Computed values

crystal; space group; method; atomic volume [A^3/atom]
LaHf4Mo2; Pm; r2SCAN; 23